| Formula | Space group | Functional | Remark | Conduction-band effective mass [m_e] |
|---|---|---|---|---|
| BaAu2SnSe4 | I222 | DFT-r2SCAN | doubtful | 0.39 |
| LaYCN2O2 | P3m1 | DFT-PBEsol | doubtful | 1.47 |
| Mg3Zn4Se7 | R3m | DFT-r2SCAN | - | 0.16 |
| CsCaAt3 | P6_3/mmc | r2SCAN+D3(BJ)-ATM | - | 0.39 |
| K2PF5 | I4mm | mBEEF | - | 1.04 |
| ordered Sc0.4Ga0.4In0.2N | Immm | DFT-PBEsol | - | 0.52 |
| Al4N3P | Pm | TPSS | - | 0.25 |
| MgWO4 | I4_1/a | DFT-PBEsol | - | 1.55 |
| ordered GaTe0.25Se0.5S0.25 | Cm | HSE06+D3(BJ) | doubtful | 0.34 |
| Cd2In2O5 | R3m | SCAN+rVV10 | - | 0.12 |
| InGaAlAs3 | Cc | DFT-PBEsol | - | 0.04 |
| PbZn2Te3 | Imm2 | optB88-vdW | - | 0.25 |
| ordered Si1.5Ge1.5N4 | R-3m | HISS+SOC | - | 0.36 |
| Sr2AgO2Cl | R-3m | DFT-r2SCAN | - | 0.68 |
| CaPb3F8 | Pm-3m | DFT-r2SCAN | - | 1.86 |
| InAl2NP2 | Imm2 | DFT-r2SCAN | - | 0.19 |
| In2GaAs2P | Cm | AK13 | - | 0.08 |
| CaZnSe2 | R-3m | DFT-HSE06 | - | 0.32 |
| PbSbO2I | P2_1/m | DFT (LDA) | - | 0.66 |
| Ga4AlP2Bi2Sb | Cm | DFT-HSE06 | - | 0.03 |
| BaSrAsBr | R3m | LAK | doubtful | 0.31 |
| CuAl3P2Te2 | P-4m2 | TASK | - | 0.40 |
| Be2ZnCdTe4 | Pm | r2SCAN+D3(BJ)-ATM | - | 0.39 |
| ordered Cd0.5Hg0.25Zn0.25Te | P3m1 | r2SCAN+D3(BJ) | - | 0.06 |